Computed values

r2SCAN meta-GGA predicts that the Cl(O)–Na(Cu) complex in cuprite Cu2O (charge +1, atom: Cu with 2 O at 1.98 to 1.99 Å and 4 Cu at 2.38 to 2.58 Å, 2.6 Å from the defect) has a Bader charge of Cu (ground state) of 0.45 e and a change in the Bader charge of Cu (from the perfect crystal) of -0.10 e.

r2SCAN on r2SCAN+rVV10 geometries predicts that a surface Cu atom (bonded to 9 Cu, and to O of the adsorbate; 0.1 Å above the adsorbate-free surface's top heavy atom) beside intact adsorbed POCl3 on adsorbate-free Cu (111) facet (surface coverage 1.14 nm⁻²) (remark: at best metastable, as a reacted form is lower) has a Bader charge of Cu (ground state) of 0.14 e and a Bader charge of Cu (with the core hole, counting its charge) of 0.64 e.